Computed values

WC predicts that LuIn3 [Pm-3m, cubic] (remark: doubtful) has an average Fermi velocity of 7.318 10⁵ m/s.